1. RuCoP2 in No. 11, neutral P_Ru center, 32-atom cell: r²SCAN density of states within about 0.4 eV of the Fermi level 0.452 states/eV per atom
2. RhMg4Ca in No. 51, neutral O_i center, 48-atom cell: GGA-PBEsol density of states within about 0.4 eV of the Fermi level 0.512 states/eV per atom
3. BiPd2La2 in No. 127, neutral V_La center, 30-atom cell: mBEEF density of states within about 0.4 eV of the Fermi level 0.581 states/eV per atom
4. ZrHfCS in No. 160, neutral V_S center, 28-atom cell: GGA-PBEsol density of states within about 0.4 eV of the Fermi level 0.237 states/eV per atom